Computed values

1. Mo(110) (clean surface), surface Mo atom (bonded to H and 10 Mo; level with the adsorbate-free surface's top heavy atom; one of 3 alike) beside the adsorbed product of the step OH* → O* + H* (earlier: OH is adsorbed alone), adsorbed at a surface density of 0.89 × 10¹⁴ per cm²: r2SCAN+rVV10 (remark: the product may have lower forms) bonded Mo–H distance 2.03 Å, d_min(Mo–Mo) 2.64 Å, longest Mo–Mo bond length 3.17 Å